{"formula": "(001) HfN5Y4 surface", "sg": "I4", "xc": "DFT (r2SCAN)", "surface energy γ [J m-2]": 1.2}
{"formula": "(01-12) ordered Mg0.5Hg0.5O surface", "sg": "R-3m", "xc": "DFT (r2SCAN)", "surface energy γ [J m-2]": 0.5}
{"formula": "(114) scheelite-type EuMoO4 surface", "xc": "r2SCAN+U", "surface energy γ [J m-2]": 0.7}
{"formula": "Nb2B3", "sg": "Cmcm", "case": "(170) surface", "xc": "DFT (r2SCAN)", "surface energy γ [J m-2]": 2.7}
{"formula": "(110) AlAsGaP surface", "sg": "I2_12_12_1", "xc": "DFT (r2SCAN)", "surface energy γ [J m-2]": 0.9}
{"formula": "NaGa2PSe2", "sg": "I-4m2", "case": "(001) surface", "xc": "r2SCAN+rVV10", "surface energy γ [J m-2]": 0.3}
{"formula": "(0001) In2O6SnZn surface", "sg": "R3", "xc": "r2SCAN+rVV10", "surface energy γ [J m-2]": 1.5}
{"formula": "Zr2Zn2In", "sg": "P4/mbm", "case": "(001) surface", "xc": "DFT (r2SCAN)", "surface energy γ [J m-2]": 1.6}
{"formula": "(100) Ga7InMg4N16Sn4 surface", "sg": "I-4", "xc": "DFT (r2SCAN)", "surface energy γ [J m-2]": 2.1}
{"formula": "(211) Ag5Li2Mg2 surface", "sg": "P-1", "xc": "DFT (r2SCAN)", "surface energy γ [J m-2]": 0.9}
{"formula": "(110) F6O2PSb surface", "sg": "P-1", "xc": "r2SCAN+rVV10", "surface energy γ [J m-2]": 0.1}
{"formula": "(10-12) gamma-Nb5Si3 surface", "xc": "DFT-PBEsol", "surface energy γ [J m-2]": 2.1}